Computed values

CoNi3Cu2 (#99) by GAM (remark: doubtful: it includes the strain energy of another functional's geometry) => ΔEf 0.08 eV atom⁻¹
Na3Ca3AlSb4 (#186), point defect Sc_Ca, 1 in every 12 substituted by DFT-HSE06 (remark: doubtful) => computed largest energy gap near the Fermi level 0.451 eV, net spin magnetisation per cell 1 Bohr magnetons, largest local magnetic moment (spin contribution) 0.640 Bohr magnetons
ThCdNAs (R-3m), S substituting for N, 1 in 8 by r2SCAN+D4 => ΔE_sub 0.37 eV
InAl3N2P2(11-20) surface (#156), 7.0 Å thin film by DFT-r2SCAN => computed minimum direct energy gap 1.250 eV